Computed values

We ran r2SCAN+rVV10 on ZnEt2 adsorbed on fluorinated rutile GeO2(110), with 5.6 terminal F and 5.6 bridging F per nm² (coverage 0.93 per nm², intact) (remark: the gap nearly closes, so it's sensitive to the cell and method) and found that its nonlocal dispersion contribution to the adsorption energy is -0.37 eV.
We ran HSE06 ΔSCF on r2SCAN+rVV10 geometries on a surface Hf atom (bonded to 6 O, and to P of the adsorbate; 1.1 Å below the adsorbate-free surface's top heavy atom) beside intact adsorbed PH3 on HfO2(001) (monoclinic, hydroxylated, bridging OH at 7.6 nm⁻²) (at a coverage of 0.95/nm²) (remark: its lab check passed, but had no case like this; less sure for a transition metal in a compound) and found that its Hf 4f7/2 chemical shift referenced to the substrate's own Hf 4f7/2 line is -0.04 eV.
We ran r2SCAN on Co interstitial in a-Nb2O5 (charge state q = +2, arithmetic mean over cells) (remark: not checked against measurements; a learned potential made the glass) and found that its migration barrier over 10 Å from the lowest-energy site is 1.39 eV.
When Ti on Y's site in cubic Y2O3 in Ia-3 (on the Y site with 6 O neighbours at a mean 2.28 Å, net spin 1 μB at charge 0 and 2 μB at charge -1) is calculated with r2SCAN (remark: such energies were too low in their lab check), the E_abs for electron photoemission to the conduction band from q = -1 (vertical) is 1.21 eV.
When Sc on Si's site next to vanadium (V, which isn't a vacancy) on Si's site in 4H-SiC in P63mc (on the quasi-cubic site of Si and the quasi-cubic site of Si, net spin 1 μB at charge -1 and 2 μB at charge -2) is calculated with HSE06 + one-dimensional multiphonon theory (remark: the pair isn't bound at some charges; such values missed their lab check badly, and real capture can be far faster), the direct non-radiative multiphonon capture cross-section for electrons at 300 K, defect initially in charge state -1 is 7e-18 cm², the direct non-radiative multiphonon capture cross-section for electrons at 150 K, defect initially in charge state -1 is 2.1e-18 cm², the direct non-radiative multiphonon capture cross-section for electrons at 450 K, defect initially in charge state -1 is 1.1e-17 cm², the direct multiphonon rate coefficient for electron capture at T = 300 K into the defect with initial charge q = -1 is 1.4e-10 cm³/s and the E_σ for electron capture near 300 K, initial charge state q = -1 is 0.04 eV.
When the aqueous cleavage of the Si-H bond of Si(OSiH3)(SiH3)2-H (a cluster model of silicon's native oxide) by water (helped by H3PO4) (3 further explicit waters, etchant at 1 mol/L, associative path) is calculated with r2SCAN-D4/SMD//B3LYP-D4 (remark: this method missed its lab check; the change with temperature is unreliable), the log10 of the pseudo-first-order Eyring rate constant per bond in s⁻¹ at 80 °C and 1 mol/L etchant is -1.4 and the log10 of the pseudo-first-order Eyring rate constant per bond in s⁻¹ at 160 °C and 1 mol/L etchant is -0.7.
We ran HSE06 ΔSCF on r2SCAN geometries on a B(Ga)-Sn(Ga) pair in gallium monoarsenide (charge +1, atom: B with 4 As at 2.16 to 2.17 Å, part of the defect) (remark: such values missed their lab check, which had only other elements; one k-point can split like atoms by about 0.3 eV) and found that its B 1s XPS chemical shift vs. B on the Ga site (q = 0) is 0.26 eV.
When the ZrCl2–Cl bond-breaking step ZrCl3* → ZrCl2* + Cl* on Al-terminated D023-ZrAl3(110) is calculated with harmonic transition-state theory on r2SCAN+rVV10//rev-vdW-DF2 (remark: the same calculation in rev-vdW-DF2 missed its lab check on barriers), the base-10 logarithm of the forward reaction rate constant in s⁻¹ at 200 °C is 8.0, the base-10 logarithm of the forward reaction rate constant in s⁻¹ at 300 °C is 8.8, the base-10 logarithm of the forward reaction rate constant in s⁻¹ at 400 °C is 9.3 and the log₁₀(k_−1/s⁻¹), reverse step, per site with θ = 1 for each reacting adsorbate, T = 300 °C is 6.6.